With PBEsol ΔSCF on r2SCAN+rVV10 geometries, we obtain for a surface Mo atom (bonded to 10 Mo, and to O of the adsorbate; 0.4 Å above the adsorbate-free surface's top heavy atom) beside intact adsorbed MoO2Cl2 on clean Mo(110) surface (adsorbed at an areal density of 0.89/nm²) (remark: its lab check passed, but had no case like this; partly dissociated, with a bond stretched by over 18%; at best metastable, as a reacted form is lower) a Mo 3d5/2 BE (vs. E_F, one-point calibration to experiment) of 228.24 eV and a Mo 3d5/2 chemical shift referenced to the substrate's own Mo 3d5/2 line of 0.34 eV.